DFT results

When the reaction N-H* + SiH3(NiPr2) → N-SiH3* + HNiPr2 (first ligand exchange) on Si(100)-2×1 slab with one NH2 on every dimer atom on one side of the row and one H on every dimer atom on the other (simulation box cross-sectional area: 1.18 nm2) is calculated with transition-state theory on rev-vdW-DF2//r2SCAN+rVV10 (remark: r2SCAN+rVV10 missed its lab check on barriers), the common logarithm of the rate coefficient in s⁻¹ for reaction from the adsorbed state at T = 100 °C is 1.8, the common logarithm of the rate coefficient in s⁻¹ for reaction from the adsorbed state at T = 200 °C is 3.9, the common logarithm of the rate coefficient in s⁻¹ for reaction from the adsorbed state at T = 300 °C is 5.2 and the common logarithm of the rate coefficient in s⁻¹ for reaction from the adsorbed state at T = 400 °C is 6.2.

We ran transition-state theory on r2SCAN+rVV10 on the reaction O-SiH(NMe2)2* + tBuOH → O-SiH(NMe2)(OtBu)* + HNMe2 (co-reactant's ligand exchange; following O-H* + SiH(NMe2)3 → O-SiH(NMe2)2* + HNMe2; the grafted Si is bonded to one O of the surface) on (101) face of α-cristobalite (SiO2) bearing 4.9 single silanols (≡Si–OH) per square nanometre (simulation box cross-sectional area: 1.63 nm2) (remark: this method missed its lab check on barriers; a higher saddle may lie on the way) and found that its common logarithm of the rate coefficient in s⁻¹ for reaction from the adsorbed state at T = 100 °C is -4.9, its common logarithm of the rate coefficient in s⁻¹ for reaction from the adsorbed state at T = 200 °C is -1.4, its common logarithm of the rate coefficient in s⁻¹ for reaction from the adsorbed state at T = 300 °C is 0.9 and its common logarithm of the rate coefficient in s⁻¹ for reaction from the adsorbed state at T = 400 °C is 2.4.

When the reaction N-H* + In(NMe2)3 → N-In(NMe2)2* + HNMe2 (first ligand exchange) on NH2/NH-terminated β-Si3N4(0001) (6.0 and 6.0 nm⁻², respectively) (simulation box cross-sectional area: 1.50 nm2) is calculated with transition-state theory on HSE06-D3(BJ)//r2SCAN+rVV10 (remark: r2SCAN+rVV10 missed its lab check on barriers), the common logarithm of the rate coefficient in s⁻¹ for reaction from the adsorbed state at T = 100 °C is 7.1, the common logarithm of the rate coefficient in s⁻¹ for reaction from the adsorbed state at T = 200 °C is 8.3, the common logarithm of the rate coefficient in s⁻¹ for reaction from the adsorbed state at T = 300 °C is 9.1 and the common logarithm of the rate coefficient in s⁻¹ for reaction from the adsorbed state at T = 400 °C is 9.7.

When the reaction O-H* + InMe3 → O-InMe2* + CH4 (first ligand exchange) on Ge(100)-(2×1), with one OH and one H on each dimer, and every OH on the same side of the row (1.28 nm² cell) is calculated with transition-state theory on rev-vdW-DF2//r2SCAN+rVV10 (remark: r2SCAN+rVV10 missed its lab check on barriers), the log10 of the rate coefficient in s⁻¹ for crossing the barrier out of the adsorbed state at 300 °C is 7.5 and the log10 of the rate coefficient in s⁻¹ for crossing the barrier out of the adsorbed state at 400 °C is 8.4.